Calculations on Ni substituting for S (site 2 of 3) in TiS3 in P21/m (16.7% Ni) with r2SCAN+rVV10 yield a mean nearest-neighbor distance dNN of the dopant site of 2.195 Å and a relative variation of the volume per atom of 0.854 %.
With rVV10, we obtain for Cl substituting for F in PtS4F in P-1 (1 in 4) a mean nearest-neighbor distance dNN of the dopant site of 2.136 Å and a relative variation of the volume per atom of 3.733 %.
With r²SCAN, we obtain for F(O) (4-fold site) in Ba2LaSbO6 in C2/m (site fraction 1/24) (remark: doubtful: the result may have an error that comes from the set-up or the analysis) a mean nearest-neighbor distance dNN of the dopant site of 2.354 Å.
Calculations on Si(Bi) in a sheet of SrBiSe2F (site fraction 1/4) with r²SCAN yield a mean nearest-neighbor distance dNN of the dopant site of 2.260 Å.
With PBEsol, we obtain for C(F) (2-fold site) in CaAg5F8 in I-4 (site fraction 1/16) a mean nearest-neighbor distance dNN of the dopant site of 1.967 Å and a relative variation of the volume per atom of -1.154 %.
Calculations on S(F) (next to 1 Sn) in Rb2PbSnF6 in R3 (site fraction 1/24) with PBEsol yield a mean nearest-neighbor distance dNN of the dopant site of 2.516 Å and a relative variation of the volume per atom of 1.653 %.
Calculations on Br(Cl) (site 1 of 2) in RbICl6 in C2/m (site fraction 1/24) with PBEsol yield a mean nearest-neighbor distance dNN of the dopant site of 2.618 Å.
With HSE06, we obtain for As(O) (site 7 of 7) in Zn3Mo2O9 in P21/m (site fraction 1/18) a mean nearest-neighbor distance dNN of the dopant site of 2.409 Å and a relative variation of the volume per atom of 3.118 %.